{"compound": "tetragonal In₂Se₂S", "space_group": "I4₁md", "system": "Fe in an interstitial position (Feᵢ)", "method": "r²SCAN+rVV10", "binding energy of one added Fe atom [eV]": -1.97, "volume that one added Fe atom takes up [Å³]": -9.4, "change of the cell's net moment with one Fe atom added [μB]": 2}
{"compound": "monoclinic Ti₂ScN₂(001) slab", "space_group": "C2/m", "method": "r2SCAN", "surface energy [J/m2]": 2.2}
{"compound": "ScTaO4", "space_group": "C2/c", "system": "(010) surface", "method": "band alignment (HSE06, as a correction to r²SCAN)", "barrier for electrons from cubic SiC by HSE06 [eV]": 0.59, "barrier for holes from cubic SiC by HSE06 [eV]": 2.61, "limiting barrier from cubic SiC by HSE06 at the most stable face [eV]": 0.59}
{"compound": "tetragonal Tm₄GeSe₃", "space_group": "I4/mmm", "method": "r²SCAN+rVV10", "volume [Å³/atom]": 23}
{"compound": "orthorhombic Be₃Ta₂(021) slab", "space_group": "Cmcm", "method": "r2SCAN", "surface energy [J/m2]": 3.0}
{"compound": "monoclinic SrO₂ (strontium peroxide)", "space_group": "C2/c", "method": "r²SCAN+rVV10", "density [g/cm³]": 4.54, "energy above competing phases [meV/atom]": 9, "cohesive energy [eV/atom]": 4.70, "experiment": "SrO2 (I4/mmm): density 4.78 g/cm³"}
{"compound": "NZP (sodium zirconium phosphate)", "system": "(01-12) facet", "method": "r2SCAN", "remark": "may be polar", "surface energy [J/m2]": 1.1}
{"compound": "wolframite-type MnMoO4", "space_group": "P2/c", "method": "r²SCAN+U+rVV10", "bulk modulus [GPa]": 136}